First-principles data

r2SCAN gives monoclinic Cs3GaO3 (P2_1/c, no. 14) a formation energy of -1.70 eV/atom.
r2SCAN gives monoclinic Ti8O9 (C2/m, no. 12) (without spin polarization) a density of 5.22 g/cm³, a cohesive energy of 6.46 eV/atom and a states at Fermi level of 0.38 per eV per atom.
r2SCAN gives rhombohedral Mn2Fe5Al (R-3m, no. 166) a volume of 12.6 Å³/atom.
r2SCAN+rVV10 gives monoclinic Ag3CdF6 (P2_1/c, no. 14) a bulk modulus of 64 GPa.
r2SCAN gives Mg6Cu2In (P-62m) a formation energy of -0.02 eV/atom.
r2SCAN+rVV10 predicts that a (110) slab of orthorhombic K4Sn3Se8 (Ccce, no. 68) has a surface energy of 0.29 J/m2.
the Bethe-Salpeter equation (on r2SCAN's bands) predicts that monoclinic LaYO2(O2) (Cm, no. 8) (gap: HSE06) has a binding energy of the lowest singlet exciton by the Bethe-Salpeter equation of 1.904 eV, a height of the first bright exciton above the lowest singlet of 0.000 meV, a separation of the lowest singlet from the first that isn't dark of 0.000 meV, a total oscillator strength of the first bright exciton of 0.16 per nm³, a best-polarised oscillator strength of the first bright exciton of 0.5 per nm³ and a height of the lowest singlet exciton above the lowest triplet of 1015.0 meV.
r2SCAN predicts that tetragonal SmUN2 (P4/mmm, no. 123) has an elongation of the equilibrium shape of 1, a flatness of the equilibrium shape of 1.01, a share of the equilibrium shape on its main form of face of 64 %, a mean surface energy of the equilibrium shape of 1.03 J/m², a formation energy of a 5 nm particle of -1.467 eV per atom and a sphericity of the equilibrium shape of 0.82.